When a sheet of HfBiTe (bilayer, 180° twist, Te on top of Hf) is calculated with r²SCAN, the work function φ is 4.70 eV.
We ran r²SCAN on a sheet of Ti2PSe2 and found that its work function φ is 5.43 eV.